Computed values

At the DFT-r2SCAN level, CsAlGeO4 (space group Imm2) shows a m_e* of 0.43 m₀. At the r2SCAN+U+rVV10 level, Li2MnSnBr6 (space group R3) shows a first-neighbor distance r(Li–Br) of 2.64 Å, a first-neighbor distance r(Mn–Br) of 2.68 Å and a first-neighbor distance r(Sn–Br) of 2.92 Å. According to r2SCAN shifted to the HSE06 gap, LiSH (space group Ama2) has an optical absorption edge at 1 μm⁻¹ (direct transitions only) of 4.85 eV, a calculated onset energy in excess of the band gap E_g of 0.19 eV, an optical absorption edge at 10 μm⁻¹ (direct transitions only) of 6.54 eV, an absorption coefficient at 589 nm from direct transitions of 0.00 per μm and an ideal solar cell efficiency η (thickness L = 0.5 μm, direct absorption) of 0.0 %. According to DFT-r2SCAN, Ba₄AgBi (space group C2/c) has a Ba 5p PDOS per atom integrated over occupied states of 6.0, a centre of gravity of the occupied Ba 5p states with respect to the Fermi energy of -14.74 eV, an Ag 4d PDOS per atom integrated over occupied states of 9.9, a centre of gravity of the occupied Ag 4d states with respect to the Fermi energy of -4.86 eV, a Bi 6s PDOS per atom integrated over occupied states of 1.9 and a centre of gravity of the occupied Bi 6s states with respect to the Fermi energy of -10.56 eV. At the DFT-r2SCAN level, MgRh2P2 (space group I4/mmm) shows a volume-normalized absorption cross section of a small nanosphere in water (400–700 nm) of 16 μm²/μm³ and a volume-normalized absorption cross section of a small nanosphere in water (700–1350 nm) of 5.7 μm²/μm³. At the DFT-r2SCAN level, VPtB (space group Cmcm) shows a formation enthalpy of -0.7 eV per atom. According to DFT-r2SCAN, WCo2Ni (space group I4/mmm) has a maximum integrated spin magnetization within an atomic sphere of 1.13 μ_B. According to r2SCAN+rVV10, Cs₃SnPS₇ (space group P1̄) has a calculated electronic band gap of 2.4 eV. According to GW (G₀W₀@r2SCAN), AgBF₄ (space group Pnma) has a calculated electronic band gap of 7.5 eV. According to DFT-r2SCAN, Pm₃AgO₆ (space group P1̄) has a Bader volume averaged over Ag sites of 16.1 Å3, a Bader volume averaged over Pm sites of 15.9 Å3 and a Bader volume averaged over O sites of 13.9 Å3. At the r2SCAN shifted to the HSE06 gap level, Ag₂PdIrF₈ (space group P1̄) shows a calculated onset energy in excess of the band gap E_g of 0.00 eV, an optical absorption edge at 10 μm⁻¹ (direct transitions only) of 1.79 eV, an absorption coefficient at 589 nm from direct transitions of 9.7 per μm and an ideal solar cell efficiency η (thickness L = 0.5 μm, direct absorption) of 28.3 %. At the DFT-r2SCAN level, ScZrNiZn (space group F4̄3m) shows a normalized volume derivative of the magnetic moment, (V/M)(dM/dV) of 5.59 and a B of 112 GPa. At the DFT-r2SCAN level, Sc₅RhPt₄ (space group P4/mmm) shows a DOS(E_F) (with SOC) of 0.50 per eV per atom and a cohesive energy per atom with spin-orbit coupling (SOC) of 5.82 eV per atom. According to r2SCAN shifted to the HSE06 gap, Li3Mg2SbS6 (space group C2/m) has a refractive index extrapolated to infinite wavelength of 2.42, a high-frequency dielectric constant of 5.84, a refractive index at 589 nm of 2.68, a zero-frequency electronic birefringence Δn(0) of 0.057, a birefringence (λ = 589 nm) of 0.117 and an optical absorption edge at 1 μm⁻¹ (direct transitions only) of 2.27 eV. According to r2SCAN+U shifted to the HSE06 gap, CoPt₃O₆ (space group Cmmm) has a calculated onset energy in excess of the band gap E_g of 0.22 eV, an optical absorption edge at 10 μm⁻¹ (direct transitions only) of 1.71 eV, an absorption coefficient at 589 nm from direct transitions of 7.6 per μm and an ideal solar cell efficiency η (thickness L = 0.5 μm, direct absorption) of 27.1 %. According to r2SCAN+U, AgBiFe₂O₆(O₂) (space group P1) has a ΔE to next VB (same spin) of 0.27 eV. According to DFT-r2SCAN, Ta2Co3Ge (space group P63/mmc) has a shear modulus of 109 GPa, an E-modulus of 280 GPa, a Poisson ratio of 0.29, a ρ of 13.1 g/cm^3, a B of 220 GPa and a universal elastic anisotropy (A_U) of 0.24. According to DFT-r2SCAN, Zr3TiSb4 (space group R3) has a Zr 4d PDOS at E_F (states/eV/Zr atom) of 0.64, a Ti 3d PDOS at E_F (states/eV/Ti atom) of 1.10, a Sb 5s PDOS at E_F (states/eV/Sb atom) of 0.013 and a Sb 5p PDOS at E_F (states/eV/Sb atom) of 0.12. According to DFT-r2SCAN, LaAg₅ (space group P6/mmm) has a first-neighbor distance r(Ag–Ag) of 2.72 Å and a first-neighbor distance r(La–Ag) of 3.36 Å. At the DFT-r2SCAN level, Ag₃In₂SbSe₆ (space group P3̄m1) shows a 450 nm reflectance of 50 %, a 550 nm reflectance of 42 %, a 633 nm reflectance of 41 % and a 650 nm reflectance of 42 %. At the DFT-r2SCAN level, Rb₂YOsO₆ (space group Fm3̄m) shows a volume-normalized absorption cross section of a small nanosphere in water (400–700 nm) of 7.5 μm²/μm³ and a volume-normalized absorption cross section of a small nanosphere in water (700–1350 nm) of 6.8 μm²/μm³. According to DFT-r2SCAN, Zr₂Sn₃ (space group C2/m) has a V_zz at the Zr nucleus of -4.73 ×10²¹ V/m², an electric field gradient asymmetry η at the zirconium nucleus of 0.31, a magnitude of C_Q(Zr) of 20.1 MHz and a position of the highest-frequency peak in the zirconium NQR spectrum of 5.93 MHz. At the DFT-r2SCAN level, Rb₂KCdF₆ (space group P2₁/c) shows a V_zz at the Rb nucleus of -2.14 ×10²¹ V/m², an electric field gradient asymmetry η at the rubidium nucleus of 0.45, a magnitude of C_Q(Rb) of 6.92 MHz, a position of the highest-frequency peak in the rubidium NQR spectrum of 3.58 MHz, a V_zz at the K nucleus of -0.21 ×10²¹ V/m² and an electric field gradient asymmetry η at the potassium nucleus of 0.63. According to r2SCAN+rVV10 shifted to the HSE06 gap, Ba3SrCl8 (space group I4/mmm) has a refractive index extrapolated to infinite wavelength of 1.70, a high-frequency dielectric constant of 2.88, a refractive index at 589 nm of 1.72, a zero-frequency electronic birefringence Δn(0) of 0.000, a birefringence (λ = 589 nm) of 0.000 and an Abbe coefficient of 48. At the DFT-r2SCAN level, MoNi₉In₂ (space group P4/mmm) shows a net magnetization of 0.0 μB/atom. According to DFT-r2SCAN, Sr₃W₂N₆ (space group I4/mmm) has a density of electronic states at ε_F of 0.097 per eV per atom. At the r2SCAN+rVV10 level, Y₆Te₃Se₂ (space group R3̄m) shows a C11 of 113 GPa, a C12 of 29.2 GPa, a C13 of 57.7 GPa, a C33 of 98.8 GPa, a C44 of 48.3 GPa and a C14 of -22.7 GPa. At the r2SCAN+U level, MnScWO6 (space group P42nm) shows a m_e* of 42.00 m₀. At the r2SCAN+U+rVV10 level, In₄Ti₃Br₁₂ (space group Cm) shows a mean energy of the filled bromine 4p states measured from the valence band edge of -3.15 eV. At the DFT-r2SCAN level, ScIn₇ (space group Fm3̄m) shows a 450 nm reflectance of 79 %, a 550 nm reflectance of 78 %, a 633 nm reflectance of 80 % and a 650 nm reflectance of 80 %. According to DFT-r2SCAN, SmCo₂Ge₂ (space group I4/mmm) has an interband part of Im ε(ω) at a photon energy of 0.5 eV of 55, an interband part of Im ε(ω) at a photon energy of 0.75 eV of 29, an interband part of Im ε(ω) at a photon energy of 1 eV of 21, an interband part of Im ε(ω) at a photon energy of 1.25 eV of 18, an interband part of Im ε(ω) at a photon energy of 1.5 eV of 13 and an interband part of Im ε(ω) at a photon energy of 2 eV of 13. At the r2SCAN+U+rVV10 level, Tl₃Mn₂Br₃Cl₄ (space group Immm) shows a net magnetization of 0.0 μB/atom.